{"formula": "dissociative electron attachment to gas-phase HNC yielding CN⁻ + H", "case": "parent molecule: hydrogen isocyanide", "xc": "r2SCAN-D4//ωB97X-D3(BJ)", "remark": "not checked against measurements", "thermochemical threshold at 0 K [eV]": 0.91}
{"formula": "OH-terminated amorphous HfO2 (6.7 OH nm⁻²)", "case": "reaction HfCl4 → HfCl3* + Cl* at a full inhibitor layer of (dimethylamino)trimethylsilane (bound by SiMe3(NMe2) + H* → SiC3H9* + C2H7N; 2.5 per nm²), less one molecule per cell,, 1.19 nm² surface unit cell, gas-phase pressure of 10 Pa", "xc": "transition-state theory on HSE06-D3(BJ)//r2SCAN+rVV10", "remark": "not checked against measurements; an unconfirmed saddle; one patch of a glass that a learned potential made; with estimated vibrations", "Arrhenius activation energy of the surface reaction starting from the adsorbed state at 250 °C [eV]": 1.07, "log10 k_fwd (k_fwd in s⁻¹, adsorbed reactant) at 250 °C": 2.4, "log10 of the site-normalized forward reaction rate in s⁻¹ at 250 °C, treating the reaction as irreversible": 2.4}
{"formula": "Ti at the coincidence interface of Cu(111) with Ti(0001)", "case": "one solute per 0.66 nm² of interface, lattice-matched at 4:3 surface cells with a 30° twist, mismatch strain of -0.6% and -0.6% taken up by Ti", "xc": "RPBE", "remark": "the same calculation in r2SCAN missed its lab check; an idealized interface, with no sites tried inside the Ti; the conductor would break within itself first", "Δ(2γ_int) per solute atom in the Rice-Wang model, solute on the Cu fracture surface (negative = embrittling) [eV]": 0.06}
{"formula": "unfunctionalized (10-10) face of ZnO in the wurtzite structure", "case": "surface Zn atom (bonded to 3 O, and to N of the adsorbate; level with the adsorbate-free surface's top heavy atom; Zn-O 1.91 to 2.01 Å, Zn-adsorbate N 2.04 Å) beside the adsorbed product of the step Hf(NMe2)4 → Hf(NMe2)3* + NMe2*, areal coverage of 0.75 per square nanometer", "xc": "r2SCAN on r2SCAN+rVV10 geometries", "remark": "the product may have lower forms", "ground-state Bader charge of Zn [e]": 1.25, "final-state Bader charge of Zn, including the core-hole charge [e]": 1.82}
{"formula": "heavily oxygen-doped InAs (F-43m, 1.1×10²¹ dopant atoms/cm³ on 6.25% of the arsenic sites)", "case": "periodically arranged neutral impurities, cell dimensions from r2SCAN+rVV10 for the undoped crystal, no spin-orbit interaction", "xc": "r²SCAN", "remark": "not checked against measurements; its carriers are neither clearly free nor bound; the conduction band edge is ill-defined", "conduction band edge shift ΔEc on doping (lowest split level) [eV]": -0.787, "lowest-sublevel spectral weight of the split conduction band minimum (CBM) [%]": 71, "conduction band edge shift ΔEc on doping (second-lowest split level) [eV]": 1.458, "spectral weight of the second-lowest level of the split conduction band edge [%]": 23}
{"formula": "C", "sg": "Fd-3m", "case": "interstitial B, charge +1, Cs but nearly C2v symmetry, local vibrational mode: the 2nd highest of 2", "xc": "r²SCAN", "remark": "the structure may be metastable in r2SCAN", "harmonic vibrational frequency [cm^-1]": 1523, "mode wavenumber in the harmonic approximation (defect B as B-10 rather than B-11) [cm^-1]": 1556, "harmonic vibrational frequency with carbon-13 substituted for carbon-12 at a neighbouring site 1.44 Å from the defect's boron atom [cm^-1]": 1503}
{"formula": "gas-phase electron-impact dissociative ionization Si(CF3)Cl + e⁻ → Si(CF3)⁺ (rearranged) + Cl + 2e⁻", "xc": "ωB97M-V//ωB97X-D3(BJ)", "remark": "not checked against measurements", "thermochemical threshold at 0 K [eV]": 10.95}
{"formula": "wurtzite-structure GaN with 33.3% of its cation sites occupied by Lu", "case": "(0001) epitaxial film, +3% biaxial strain, alloy modeled by one Ga32Lu16N48 SQS", "xc": "PBEsol", "remark": "not checked against measurements", "longitudinal acoustic velocity along c (open circuit) [km/s]": 5.44}
{"formula": "gaseous TiOF", "case": "name: fluorooxotitanium", "xc": "r2SCAN-D4//ωB97X-D3(BJ)", "remark": "not checked against measurements; a ground state's spin is unsure; an electronic state is unsure", "anion VDE [eV]": 1.49}
{"formula": "interstitial Ni in amorphous CaMgSi2O6", "case": "for q = -1, averaged over cells with only the lowest-energy site of each counted", "xc": "r²SCAN", "remark": "this method missed its lab check; a learned potential made the glass", "first-neighbour distance of the Ni atom [Å]": 1.85}
{"formula": "an isolated pair of neutral H and Cd atoms", "case": "lowest electronic state found, spin-unrestricted", "xc": "scalar-relativistic r2SCAN", "⟨S²⟩ at 0.25 Å": 0.76, "⟨S²⟩ at 0.3 Å": 0.76, "⟨S²⟩ at 0.35 Å": 0.76, "⟨S²⟩ at 0.4 Å": 0.76, "⟨S²⟩ at 0.45 Å": 0.76, "⟨S²⟩ at 0.5 Å": 0.76}
{"formula": "cubic Y2O3", "case": "complex of interstitial hydrogen and a substitutional nitrogen impurity at the oxygen site, most stable geometry for each charge state", "xc": "r²SCAN", "remark": "not checked against measurements", "relaxation volume in charge state 0 [Å^3]": 3.6, "lowest (most negative or least positive) strain derivative of the formation energy among defect orientations, (001) biaxial tension, q = 0 [meV/%]": -49, "maximum dE_f/dε over defect orientations for biaxial tensile strain in the (001) plane, charge state 0 [meV/%]": -11, "minimum ∂E_form/∂ε over orientations, uniaxial tension along [110] with lateral relaxation, charge state 0 [meV/%]": -41, "dE_f/dε for uniaxial stress ∥ [110] (ε > 0 in tension, q = 0, max. over orientations) [meV/%]": 8}
{"formula": "β-Si3N4", "case": "antisite silicon on the nitrogen sublattice, charge +2, spin 1/2, on the N site with 3 Si at a mean 1.73 Å, about C1 symmetry, nucleus: Si with 3 N at 1.69 to 1.72 Å and 1 Si at 2.21 Å, 2.21 Å from the atom with the most spin", "xc": "PBEsol on HSE06 geometries", "remark": "the isotropic part lacks core polarization", "Si-29 contact hyperfine constant [MHz]": -16.6, "²⁹Si dipolar hyperfine coupling T (A∥ = a_iso + 2T) [MHz]": -3.46}
{"formula": "the gas-phase dissociative ionization e⁻ + iPrNH2 → iPr + NH2⁺ + 2 e⁻", "case": "parent molecule: isopropylamine", "xc": "CCSD(T)//ωB97X-D3(BJ)", "thermochemical threshold at 0 K [eV]": 14.73}
{"formula": "Ga-Zn-O in the amorphous phase (Ga:Zn at. ratio 1:2)", "case": "Zn atom (bonded to 4 O; 3.74 Å from the defect) at an O vacancy (charge +2; the missing O was bonded to 2 Ga and 2 Zn; nearest metals Zn at 1.6 Å, Zn at 2.1 Å, Ga at 2.4 Å, Ga at 2.9 Å and Zn at 3.1 Å)", "xc": "r²SCAN", "remark": "not checked against measurements; a learned potential made the glass; includes a lasting rearrangement of the glass; without the cell's charged background, about 0.2 eV higher per unit of positive charge; with the core hole its sign may differ", "Zn 1s binding energy shift in the initial-state approximation, relative to the Zn mean in the pristine film [eV]": -0.10, "initial-state Zn 1s core-level binding energy shift relative to the same atom in the defect-free structure [eV]": -0.07}
{"formula": "one Bi atom on free-standing monolayer h-BN with a 21.8° tilt boundary of pentagons and heptagons, with N-N bonds", "case": "where it lands from above", "xc": "r2SCAN+rVV10", "QB(Bi) [e]": 0.04, "μ_Bi (Hirshfeld) [Bohr magnetons]": 2.80, "net spin moment [Bohr magnetons]": 3, "shortest Bi–B distance d_min [Å]": 3.74, "shortest Bi–N distance d_min [Å]": 3.76}